r2SCAN+rVV10 run on clean m-ZrO₂(1̄11), F atom (bonded to Zr of the surface) of reacted XeF2 (split into Xe (on Zr) and 2 × F (on Zr)), at a coverage of 0.75/nm² (remark: other products may be lower) finished: fluorine–zirconium bond distance to the surface = 1.91 Å, z − z(top heavy atom of the adsorbate-free surface) = 1.5 Å
ωB97M-V//r2SCAN+rVV10 run on Sn(NMe2)4 adsorbed on bare monoclinic HfO2(-111), 0.76 intact molecules per nm² (remark: not checked against measurements) finished: Ead (negative values indicate attraction to the surface) = -3.61 eV